Calculated properties

tin-doped InAlP2 (P-4m2) with [Sn_Al] = 1.4×10²¹ cm⁻³ (12.5% of that sublattice), ordered alloy, periodic array of neutral dopants, at the undoped r2SCAN lattice, no spin-orbit coupling
functional: TASK on r2SCAN geometries
remark: not checked against measurements; its carriers are neither clearly free nor bound
theoretical mean energy of the minority-spin Sn s level in the gap (above the valence band edge): 2.54 eV
theoretical bottom of the minority-spin Sn s level in the gap (above the valence band edge): 2.36 eV
theoretical top of the minority-spin Sn s level in the gap (above the valence band edge): 2.66 eV
filling of the minority-spin Sn s level in the gap: 1 %
share on Sn of the minority-spin Sn s level in the gap: 29 %